Calculated properties

Q: What does DFT-r2SCAN give for a (100) slab of ScGeTe (P4/nmm, #129) (thickness t = 13.4 Å)?
A: The calculated band gap is 0.00 eV.

Task: estimate the vdW-DF-C09 result for the Ga_B defect in BaIr2BP (I4mm, #107) (substituted fraction x = 1/5).
Answer: density of states N(E) averaged over approximately E_F ± 0.4 eV 0.283 states/eV per atom